Simulation summary

rev-vdW-DF2//r2SCAN+rVV10 gives the etch step HCl(g) → Cl (on 1 Ti) + H (on 1 O) (HCl splitting its H-Cl bond, starting over Ti and O) on pristine tetragonal SrTiO₃(001) with TiO₂ termination (in-plane supercell area: 1.21 nm2) (remark: not checked against measurements) a ΔE from the separated reactants to the product of -1.65 eV.

rev-vdW-DF2//r2SCAN+rVV10 gives the reaction SiMe3(NMe2) → SiMe3* + NMe2* (opening one of the surface's Si-Si bonds; SiMe3(NMe2) = (dimethylamino)trimethylsilane) on H-terminated Si(100)-(2×1), one H per surface dimer atom (1.18 nm² periodic slab model) (remark: not checked against measurements) a reaction energy with the products still adsorbed, referenced to the separated reactants of -0.01 eV.

rev-vdW-DF2 gives CH₃CHCH₂(a) → CH₂CHCH₂(a) + H(a) on the Al-terminated (001) face of θ-CuAl₂ (remark: not checked against measurements) a ΔE_rxn (species adsorbed separately) of 0.24 eV.

rev-vdW-DF2 gives the elementary step BHCl₂* + * → BCl₂* + H* on Ni(111) (remark: not checked against measurements) a ΔE_rxn (species adsorbed separately) of -0.12 eV.

RPBE//r2SCAN+rVV10 predicts that the reaction hexyne → C6H9* + H* (by C-H scission; hexyne = 3-hexyne) on clean (111) facet of Pt (1.07 nm² periodic slab model) (remark: not checked against measurements; its electronic state is in doubt) has an adsorbed-product state energy with respect to the isolated reactants (with annealing of the surface) of -0.99 eV.

r2SCAN+rVV10 gives the reaction N-H* + Hf(OiPr)4 → N-Hf(OiPr)3* + iPrOH (Hf(OiPr)4 = tetraisopropoxohafnium) at a full inhibitor layer of acetylacetone (enol) (bound by Hacac + NH2* → C5H7O2* + NH3; 3.4 per nm²), less one molecule per cell, on amorphous Si3N4 with 4.3 NH2 and 4.3 NH per nm² (1.16 nm² cell) (remark: not checked against measurements; its edge-sharing tetrahedra may be unusually reactive; one patch of a glass that a learned potential made; the slab has a lower form) a ΔE, separated reactants → separated products of 0.98 eV.

optB88-vdW//r2SCAN+rVV10 gives the reaction [C4H9S]* + MoCl5 → Cl* + [C4H9S]MoCl4 at a full inhibitor layer of butanethiol (bound by BuSH + OH* → C4H9S* + H2O; 4.1 per nm²), less one molecule per cell, on amorphous MoO3 with 4.1 OH per nm² (a model of molybdenum's native oxide) (1.46 nm² cell) (remark: not checked against measurements; one patch of a glass that a learned potential made; other bonds change too) a ΔE, separated reactants → separated products of 0.47 eV.

RPBE//rev-vdW-DF2 gives the elementary step MoN(CO)* + * → Mo(CO)* + N* on Mo(110) (remark: this method puts whole depositions too far uphill) a ΔE_rxn (species adsorbed separately) of 0.48 eV.